DFT results

Crystal  Space group  System  Functional  Result
CsPtH2  Cmcm  on the lattice of FrPtH2  PBEsol  minimum optical phonon frequency ω_min at the Γ point (imaginary modes negative) 12.47 1/cm
MoOBr2I2  C2/m, No. 12  biaxially strained by -0.75% in the (001) plane  r2SCAN+rVV10  minimum optical phonon frequency ω_min at the Γ point (imaginary modes negative) -48.18 1/cm
ordered Ba0.25Sr0.75O  Pm-3m, No. 221  biaxially strained by +1% in the (001) plane  optB88-vdW  minimum optical phonon frequency ω_min at the Γ point (imaginary modes negative) 83.90 1/cm
Ba2ZrS2Te2  I4/mmm, No. 139  -  PBEsol  minimum optical phonon frequency ω_min at the Γ point (imaginary modes negative) 50.69 1/cm
Rb2H2Se  C2/c  on the lattice of Rb2H2Te  PBEsol  minimum optical phonon frequency ω_min at the Γ point (imaginary modes negative) -133.6 1/cm; average high-frequency dielectric constant 3.426; n∞ (orientational average) 1.851
Ag2HgGeS3Se  Cm, No. 8  -  HSE06  minimum optical phonon frequency ω_min at the Γ point (imaginary modes negative) 26.75 1/cm
CdSnZn2Te4  C2/m  +3% biaxial strain in the (010) plane  r²SCAN  minimum optical phonon frequency ω_min at the Γ point (imaginary modes negative) -62.90 1/cm
Ta2NiIrPt2Zn2  C222, No. 21  biaxially strained by -1.6% in the (001) plane  PBEsol  minimum optical phonon frequency ω_min at the Γ point (imaginary modes negative) 74.06 1/cm
ordered Rb0.5Na0.5MgAs  P4mm, No. 99  -  PBEsol  minimum optical phonon frequency ω_min at the Γ point (imaginary modes negative) 76.60 1/cm
ZrVSb  I4/mmm, No. 139  -  HSE06  minimum optical phonon frequency ω_min at the Γ point (imaginary modes negative) 94.24 1/cm
La4Pd3O8  I4/mmm  -  r²SCAN  minimum optical phonon frequency ω_min at the Γ point (imaginary modes negative) 21.05 1/cm
ZrMoSe3Te  P3m1  -  r2SCAN+rVV10  minimum optical phonon frequency ω_min at the Γ point (imaginary modes negative) 28.21 1/cm
SrCuSn  P63/mmc  on the lattice of SrCuGe  PET-MAD-S 1.6 (machine-learned potential)  minimum optical phonon frequency ω_min at the Γ point (imaginary modes negative) 57.21 1/cm
MgHgZnSe3  P3m1, No. 156  biaxially strained by -2% in the (11-20) plane  r²SCAN  minimum optical phonon frequency ω_min at the Γ point (imaginary modes negative) 25.81 1/cm
CuAl6Si2  P-62m, No. 189  -  MACE-MPA-0 (machine-learned potential)  minimum optical phonon frequency ω_min at the Γ point (imaginary modes negative) 96.68 1/cm
LiAlC  F-43m  -  WC  minimum optical phonon frequency ω_min at the Γ point (imaginary modes negative) 525.2 1/cm